Calculated properties

We ran r²SCAN+rVV10 on an unsupported slab model of β-Ga₂O₃(001) built from 6 cation layers of the C2/m crystal (indexed on a 12.2 × 3.0 × 5.8 Å cell, 2×1 cell, with 1 × (O added as a peroxide) on each face per 37 Å² cell) (remark: not checked against measurements) and found that its surface stress f along the 6.08 Å cell axis (f > 0 for tension) is 3.45 N/m, its in-plane surface stress normal to the 6.08 Å lattice vector (positive = tensile) is 2.74 N/m and its absolute off-diagonal component of the surface stress tensor, with one axis along the 6.08 Å cell edge is 0.07 N/m.